Simulation summary

orthorhombic BaIrS₂ (Cmcm) by vdW-DF-cx -> volume 24.1 Å3/atom
tetragonal Pt₅Ag₄ (I4/mmm) by r2SCAN+SOC -> volume 16.0 Å3/atom
triclinic Sr₄Pt₄InGaSn₆ (P1) by GGA-PBEsol -> volume 23.8 Å3/atom
monoclinic Sr₂Mg₂ZnCu₃Si₄ (Cm) by PET-OMat-S (machine-learned potential) -> volume 18.9 Å3/atom